Computed values

reactant complex of the gas-phase ligand exchange Rh(Me-amd)(CO)2 + AlCl3 → RhCl(CO)2 + Al(Me-amd)Cl2, singlet; Me-amd: N,N'-dimethylacetamidinate by ωB97X-D3(BJ) -> Rh-N distance (bond that the reaction breaks) 2.07 Å, Rh-N Mayer bond order (bond that the reaction breaks) 0.67, Al-Cl distance (bond that the reaction breaks) 2.12 Å, Al-Cl Mayer bond order (bond that the reaction breaks) 1.08, Rh-Cl distance (bond that the reaction forms) 3.35 Å, Rh-Cl Mayer bond order (bond that the reaction forms) 0.08